First-principles data

Compound & Space group & Functional & Drude plasma energy ħΩ_p [eV] & √⟨v_F²⟩ [×10⁵ m/s] & Interconnect figure of merit ρλ [×10⁻¹⁶ Ω m²] & Minimum plasma energy ħω_p [eV] & Largest intraband plasma frequency [eV] & ρλ product along the best axis [×10⁻¹⁶ Ω m²] \\
\hline
Al$_7$Ga$_5$ & C2/m & DFT (r2SCAN) & 10.02 & 13.0 & 6.76 & 9.74 & 10.41 & 6.43 \\